DFT results

At the PBEsol+D3 level, BiSbSe3 in R3m shows a calculated band gap of 0.0 eV.
According to GW (G0W0 from PBE), TlBiI4 in Cmmm has a calculated band gap of 1.6 eV.
At the HSEsol level, Mn₂MgTe₃ in P3̄m1 (on the lattice of CdMn2Te3) shows a calculated band gap of 1.5 eV.
According to HSE06@PBE, ordered Sn₀.₂₅Ge₀.₇₅Se in Pm (+1.5% uniaxial strain along [010]) has a calculated band gap of 1.1 eV.
At the PBE level, TiSi₃O₈ in R3m (-3% uniaxial strain along [1-100]) shows a calculated band gap of 4.2 eV.
According to LDA, GaAlN2 in P-6m2 has a calculated band gap of 2.1 eV.
According to r2SCAN+D3(BJ), AgVO3 in Fd-3m (on the lattice of AgTaO3) has a calculated band gap of 0.9 eV.
At the GFN1-xTB (tight binding) level, ordered Hf₀.₂₅Ti₀.₇₅O₂ in Immm shows a calculated band gap of 1.5 eV.
According to PBEsol, Th2SbN2 in I4/mmm (-3% biaxial strain in the (001) plane) has a calculated band gap of 0.0 eV.
At the PBEsol level, a sheet of Bi2Se3 shows a calculated band gap of 1.1 eV.
At the HSE06@PBE level, ordered WS₀.₂₅Se₁.₇₅ in Pm (remark: doubtful: the k-points may have missed a band edge, or a crossing of bands) shows a calculated band gap of 1.3 eV.
According to rev-vdW-DF2, H12CuGeN2O6 in P-1 has a calculated band gap of 0.6 eV.